AlPrSi (I4<sub>1</sub>md, No. 109), ISPIN = 1 by PBE → enthalpy of formation -0.7 eV atom⁻¹